formula & space group & system & theory & quadrupole coupling constant C_Q(²⁷Al) [MHz] & ∫(ρ↑ − ρ↓) dV over the atom's Voronoi cell [electrons] \\
\hline
θ-Al2O3 & C2/m, #12 & vacancy–H defect pair (V_Al–H_i), charge +1, spin 3/2, on the Al site with 4 O at a mean 1.77 Å, about Cs symmetry, nucleus: Al with 6 O at 1.85 to 2.01 Å, 1.91 Å from the atom with the most spin, mean of 2 alike & DD-PBE0 on HSE06 geometries & 3.48 & -0.006 \\
wurtzite AlN & - & S–vacancy defect pair (SN–VN), charge -1, spin 1/2, about C1 symmetry, nucleus: Al with 3 N at 1.93 to 1.95 Å, 2.91 Å from the atom with the most spin & PBEsol on HSE06 geometries & -4.60 & 0.137 \\